Formula  Space group  Functional  Result
C4H3NO3  P2_1/c  HSE06  theoretical E_g 4.2 eV
AgPt3La4  Pmm2  r2SCAN  Bader partial charge averaged over La sites 1.47 e; Bader partial charge averaged over Pt sites -1.60 e; Bader partial charge averaged over Ag sites -1.07 e
Ir2YLaB2N2  P4mm  r2SCAN  DOS at E_F with SOC 0.20 per eV per atom; binding energy per atom relative to free atoms (SOC included) 6.58 eV per atom
ZnIr6Co  C2/m  r2SCAN  intraband plasma frequency 3.05 eV; v_F,rms 2.74 ×10⁵ m/s; λ × ρ_0 16.1 ×10⁻¹⁶ Ω m²; lowest free-carrier plasma energy 2.49 eV; largest principal plasma frequency 3.35 eV; ρλ along the most favorable axis 13.7 ×10⁻¹⁶ Ω m²